Simulation summary

With r2SCAN, we obtain for the H-S pair (interstitial H and S on Cu's site) in Cu [Fm-3m] (108-site supercell, 4.00 Å apart, sharing 1 host neighbour, H beside 6 Cu) a distance of the sulfur atom from its nominal lattice position of 0.05 Å.